First-principles data

thorium nitride iodide (Pnma); G0W0 with the Bethe-Salpeter equation (from r²SCAN); energy of the lowest direct exciton by G0W0 and the Bethe-Salpeter equation: 4.25 eV; calculated binding energy of the exciton that the optical gap counts: 0.33 eV